Calculated properties

According to GGA-PBEsol, MnNaO2 (P-1, No. 2) has a distance from Na to its farthest first-shell neighbor of 2.411 Å.